formula	system	theory	remark	reverse E$_a$ relative to isolated adsorbed products [eV]
dissociation of adsorbed NH$_3$ into adsorbed NH$_2$ and H on F-precovered Rh(111) (11.9 F atoms per nm²)	1.01 nm² cell	rev-vdW-DF2	this method missed its lab check on clean surfaces' barriers; the layer rearranges into a higher form than its reference, and a lower one may exist	0.45